DFT results

## FeIr2Pt, (100) film, about 8 Å thick
HSE06 hybrid DFT results
magnetic moment per atom: 1.10 μ_B/atom

## Nb7Ru in I4/mmm, (100) surface, 9.1 Å film
r2SCAN meta-GGA results
mean nearest-neighbour (NN) spacing: 2.712 Å
vertical distance between the film's topmost and bottommost nuclei: 6.990 Å
minimum nearest-neighbour distance: 2.596 Å